Calculated properties

According to RPBE, B at the (11-23)[1-100] symmetric tilt grain boundary in hcp Ru (one solute atom per 0.83 nm²) (remark: only its sign in r2SCAN was checked against measurements) has a Rice-Wang change in the work of separation per solute atom (negative if embrittling) (solute left where the cleavage finds it) of 0.21 eV. At the RPBE level, P in the Σ5 (001) twist grain boundary of BCC Mo (one impurity atom per 0.99 nm²) (remark: only its sign in r2SCAN was checked against measurements) shows a Rice-Wang change in the work of separation per solute atom (negative if embrittling) (solute left where the cleavage finds it) of -1.05 eV. According to DFT-PBEsol, Al at the fcc Cu Σ27(115)[1-10] symmetric tilt grain boundary (one impurity atom per 1.00 nm²) (remark: only its sign in r2SCAN was checked against measurements) has a Rice-Wang change in the work of separation per solute atom (negative if embrittling) (solute at its most stable site on either fracture surface) of -0.05 eV.